LiLa2FeO6 (R-3), substitutional Lu impurity at the La site, 25% Lu substitution; TPSS (remark: not the ground state); calculated largest gap near E_F: 0.715 eV; calculated occupied-unoccupied gap: 0.715 eV
cubic GdNiSb, substitutional Cu impurity at the Ni site, 1/8 substitution; vdW-DF2 (remark: doubtful); net μ_spin per cell: 55.67 μ_B; maximum site-projected spin moment: 6.757 μ_B
Hf4SbAsP2 (P-6m2), (11-20) facet, film thickness 3.7 Å; HSE06 hybrid DFT; density of states within about 0.2 eV of the Fermi energy: 0.356 states/eV per atom
SiC2N4 (Pn-3m), substitutional Mo impurity at the Si site, 1/8 substitution; HSE06 hybrid DFT; substitutional energy: 3.2 eV
Zr2PdAl3 (R-3m), substitutional Y impurity at the Zr site, 1/8 substitution; r2SCAN+SOC; density of states within about 0.4 eV of the Fermi energy: 0.785 states/eV per atom
defect chalcopyrite ZnGa2Se4, substitutional In impurity at the Zn site, 1/5 substitution; HSE06 hybrid DFT (remark: doubtful: it includes the strain energy of another functional's geometry); substitutional energy: 1.8 eV
GeS2 (P42/nmc); MVS (remark: doubtful); optical constant k at λ = 589 nm: 0.000; optical constant k at λ = 193 nm: 2.249
Nb4B2SnP (P-6m2), neutral P vacancy, 32-atom supercell, referenced to the pure elements; r2SCAN meta-GGA; E_form: 3.8 eV
NbRu5Si4 (P4/mmm); optB88-vdW (remark: doubtful); density of states within about 0.2 eV of the Fermi energy: 0.358 states/eV per atom
Li2TaNbO6 (Pmm2), neutral O vacancy (next to 2 Li, 1 Nb and 1 Ta), 40-atom supercell, referenced to the pure elements; r2SCAN meta-GGA; E_form: 6.2 eV
ZrPd6Zn (P4/mmm), neutral O interstitial, 32-atom cell, from the pure elements; r2SCAN meta-GGA; E_form: -0.8 eV
Rb2YScS4 (P-3m1); GGA-PBEsol; electron effective mass: 0.66 m_e